Crystal & Case & Functional & Remark & Kinetic energy of the slab (at 33.6 fs) [eV] & Kinetic energy of the slab (at 36.3 fs) [eV] & Kinetic energy of the slab (at 79.3 fs) [eV] & Kinetic energy of the slab (at 270.3 fs) [eV] & Kinetic energy of the slab (at 495.3 fs) [eV] & Kinetic energy of the slab (at 648.3 fs) [eV] \\
\hline
initially clean Si(100)-p(2×2) buckled-dimer surface with Cl at a coverage of 10.2 × 10¹⁴ cm⁻² & one impact of a neutral 35 eV Ar atom, normal incidence, impact parameter 1.55 Å to Cl (0.7 Å below the top) and 1.81 Å to another Cl (1.9 Å below the top), slab at 0 K, depths below the host's highest atom, negative above it & r2SCAN molecular dynamics & one trajectory, not a mean & 6.66 & 8.31 & 10.03 & 12.77 & 8.72 & 6.66 \\